scalar-relativistic ωB97M-V gives a free pair of neutral magnesium and hafnium atoms (unrestricted formalism, lowest electronic state obtained) (remark: unlike r2SCAN's) a net number of unpaired electrons at 0.3 Å of 0.00, a net number of unpaired electrons at 1.4 Å of 0.00, a net number of unpaired electrons at 1.8 Å of 2, a net number of unpaired electrons at 2 Å of 2 and a net number of unpaired electrons at 2.2 Å of 2.

scalar-relativistic Hartree-Fock predicts that a free pair of neutral zinc and rhenium atoms (unrestricted formalism, lowest electronic state obtained) (remark: unlike r2SCAN's) has a net number of unpaired electrons at 1.6 Å of 5, a net number of unpaired electrons at 1.8 Å of 5, a net number of unpaired electrons at 2.2 Å of 7 and a net number of unpaired electrons at 2.4 Å of 7.

scalar-relativistic r2SCAN gives an isolated pair of neutral Cu and Kr atoms (lowest electronic state found, spin-unrestricted) a net number of unpaired electrons at 0.25 Å of 1, a net number of unpaired electrons at 0.3 Å of 1, a net number of unpaired electrons at 0.35 Å of 1, a net number of unpaired electrons at 0.4 Å of 1, a net number of unpaired electrons at 0.45 Å of 3 and a net number of unpaired electrons at 0.5 Å of 1.

scalar-relativistic MP2 gives a free pair of neutral cadmium and tantalum atoms (unrestricted formalism, lowest electronic state obtained) (remark: unlike r2SCAN's) a net number of unpaired electrons at 2.8 Å of 3.

scalar-relativistic MP2 predicts that an isolated pair of neutral Zr and Bi atoms (lowest electronic state found, spin-unrestricted) (remark: less sure, as one determinant describes the pair poorly; unlike r2SCAN's) has a net number of unpaired electrons at 1.8 Å of 1.

scalar-relativistic MP2 gives a free pair of neutral fluorine and potassium atoms (unrestricted formalism, lowest electronic state obtained) (remark: unlike r2SCAN's) a net number of unpaired electrons at 0.4 Å of 2.

scalar-relativistic r2SCAN predicts that a free pair of neutral neon and zinc atoms (unrestricted formalism, lowest electronic state obtained) has a net number of unpaired electrons at 1 Å of 0.00, a net number of unpaired electrons at 1.1 Å of 0.00, a net number of unpaired electrons at 1.2 Å of 0.00, a net number of unpaired electrons at 1.3 Å of 0.00, a net number of unpaired electrons at 1.4 Å of 0.00 and a net number of unpaired electrons at 1.5 Å of 0.00.

scalar-relativistic r2SCAN gives a free pair of neutral calcium and lanthanum atoms (unrestricted formalism, lowest electronic state obtained) a net number of unpaired electrons at 1.4 Å of 5, a net number of unpaired electrons at 1.5 Å of 3, a net number of unpaired electrons at 1.6 Å of 3, a net number of unpaired electrons at 1.8 Å of 3, a net number of unpaired electrons at 2 Å of 3 and a net number of unpaired electrons at 2.2 Å of 3.

scalar-relativistic r2SCAN predicts that an isolated pair of neutral F and Mn atoms (lowest electronic state found, spin-unrestricted) has a net number of unpaired electrons at 1 Å of 4, a net number of unpaired electrons at 1.1 Å of 4, a net number of unpaired electrons at 1.2 Å of 4, a net number of unpaired electrons at 1.3 Å of 4, a net number of unpaired electrons at 1.4 Å of 4 and a net number of unpaired electrons at 1.5 Å of 6.

scalar-relativistic MP2 predicts that an isolated pair of neutral Ga and Re atoms (lowest electronic state found, spin-unrestricted) (remark: less sure, as one determinant describes the pair poorly; unlike r2SCAN's) has a net number of unpaired electrons at 1.4 Å of 2.

scalar-relativistic ωB97M-V gives a free pair of neutral molybdenum and iridium atoms (unrestricted formalism, lowest electronic state obtained) (remark: unlike r2SCAN's) a net number of unpaired electrons at 0.35 Å of 3 and a net number of unpaired electrons at 0.45 Å of 5.

scalar-relativistic Hartree-Fock gives an isolated pair of neutral Nb and Hf atoms (lowest electronic state found, spin-unrestricted) (remark: unlike r2SCAN's) a net number of unpaired electrons at 1.5 Å of 3, a net number of unpaired electrons at 1.6 Å of 3 and a net number of unpaired electrons at 1.8 Å of 3.